K₂SrCl₄ [No. 122] | r2SCAN, of the electrons alone | Δn: 0.009 | refractive index: 1.635
RbKPdTe₂ [No. 44] | r2SCAN, of the electrons alone, at long wavelengths | Δn: 1.302 | refractive index: 2.612
Li₂ThP₂ [No. 164] | r2SCAN, of the electrons alone, at long wavelengths | Δn: 0.506 | refractive index: 3.038
BiHg₂BeF₇ [No. 7] | HSE06, of the electrons alone, at long wavelengths | Δn: 0.288 | refractive index: 1.657
NaNbB₂O₆ [No. 9] | r2SCAN, of the electrons alone, at long wavelengths | Δn: 0.116 | refractive index: 1.798
NaSr2IO6 [R-3] | r2SCAN, of the electrons alone, at long wavelengths | Δn: 0.004 | refractive index: 1.788
Ra₂SrBr₆ [No. 139] | r2SCAN, of the electrons alone | Δn: 0.007 | refractive index: 1.752
HgCdO₂ [No. 12] | r2SCAN, of the electrons alone | Δn: 0.369 | refractive index: 2.309
CaO₂ [No. 15] | HSE06, of the electrons alone, at long wavelengths | Δn: 0.147 | refractive index: 1.713 [experimental value: CaO2 (tetragonal, I4/mmm): refractive index 1.895 (at 589 nm)]
Na₂LiBN₂ [No. 139] | HSE06, of the electrons alone, at long wavelengths | Δn: 0.344 | refractive index: 1.800
Ti(SeO₃)₂ [No. 205] | HSE06, of the electrons alone, at long wavelengths | Δn: 0.000 | refractive index: 1.931
Cs2NbSCl5 [I4mm] | r2SCAN, of the electrons alone, at long wavelengths | Δn: 0.058 | refractive index: 1.816
KVBr₆ [No. 82] | r2SCAN, of the electrons alone, at long wavelengths | Δn: 0.510 | refractive index: 2.900
AlTaO₄ [No. 152] | r2SCAN, of the electrons alone, at long wavelengths | Δn: 0.020 | refractive index: 1.630
PbI2 [P42/nmc] | r2SCAN, of the electrons alone | Δn: 0.120 | refractive index: 2.516 [experimental value: PbI2 (P-3m1): refractive index 2.7]
MgSnGeTe₃ [No. 156] | r2SCAN, of the electrons alone, at long wavelengths | Δn: 0.501 | refractive index: 4.860
CaSnF6 [Fm-3m] | r2SCAN, of the electrons alone, at long wavelengths | Δn: 0.000 | refractive index: 1.357
Cs2HfCl6 [Fm-3m] | r2SCAN, of the electrons alone, at long wavelengths | Δn: 0.000 | refractive index: 1.698
two-layer pseudowollastonite (CaSiO₃) [No. 15] | HSE06, of the electrons alone, at long wavelengths | Δn: 0.038 | refractive index: 1.617 [experimental value: refractive index 1.611 (pseudowollastonite, at 589 nm); CaSiO3 (wollastonite, triclinic, P-1): size of the birefringence 0.014 (at 589 nm, natural mineral)]
Li4Al3Si3O12Cl [P-43n] | r2SCAN, of the electrons alone, at long wavelengths | Δn: 0.000 | refractive index: 1.540
YBi2O3Cl3 [P21/m] | r2SCAN, of the electrons alone, at long wavelengths | Δn: 0.216 | refractive index: 2.197
NaMgPO₄ [No. 82] | r2SCAN, of the electrons alone, at long wavelengths | Δn: 0.012 | refractive index: 1.492
ZnTi(BO₃)₂ [No. 148] | r2SCAN, of the electrons alone | Δn: 0.147 | refractive index: 2.107
Pb₂(CN₂)S [No. 166] | r2SCAN, of the electrons alone, at long wavelengths | Δn: 0.513 | refractive index: 2.850
LiUO₂(BO₃) [No. 1] | r2SCAN, of the electrons alone, at long wavelengths | Δn: 0.273 | refractive index: 1.959
NaGeSbTe₃ [No. 156] | r2SCAN, of the electrons alone, at long wavelengths | Δn: 1.807 | refractive index: 4.540
KClF₂ [No. 166] | HSE06, of the electrons alone, at long wavelengths | Δn: 0.297 | refractive index: 1.503
KCN [No. 160] | HSE06, of the electrons alone, at long wavelengths | Δn: 0.109 | refractive index: 1.475 [experimental value: KCN (Fm-3m): refractive index 1.41 (single crystal, at 589 nm, 298 K)]
PbBr2 [P-62m] | r2SCAN, of the electrons alone | Δn: 0.051 | refractive index: 2.495 [experimental value: PbBr2 (Pnma): refractive index 2.53 (white light)]
Cs₂P₃ [No. 69] | r2SCAN, of the electrons alone, at long wavelengths | Δn: 0.222 | refractive index: 2.128
Tl₃In₃TeS₂ [No. 157] | r2SCAN, of the electrons alone, at long wavelengths | Δn: 0.098 | refractive index: 4.356
spinel Lu₂CdSe₄ | r2SCAN, of the electrons alone, at long wavelengths | Δn: 0.000 | refractive index: 2.556